Within LAK ΔSCF on r²SCAN geometries, an In atom (with a share of the trapped electrons; neighbours O at 2.14, 2.14, 2.31 and 2.58 Å; H at 2.31 Å; nearest metal Zn at 2.60 Å; 2.27 Å from the defect) at an O vacancy holding one H (charge -1; as H on metal; the missing O was bonded to 1 In and 2 Ga; nearest metals Ga at 1.6 Å, In at 2.3 Å, Ga at 2.6 Å, Zn at 3.5 Å and Ga at 3.5 Å) in low-density amorphous InGaZnO4 (5.53 g/cm³) (remark: not checked against measurements; a learned potential made the glass; metals trap two of the electrons, and in HSE06 such forms are almost never as stable as charge +1; includes a lasting rearrangement of the glass; without the cell's charged background, about 0.2 eV higher per unit of positive charge) is found to have a core-level In 3d binding-energy shift (relative to its element's mean in the defect-free film) of -0.43 eV.